Calculated properties

crystal; symmetry; theory; density of states within about 0.2 eV of the Fermi energy [states/eV per atom]; Fermi-surface average of vF [10⁵ m/s]
Sc2SiSe; P4/mmm; LDA; 0.253; 4.927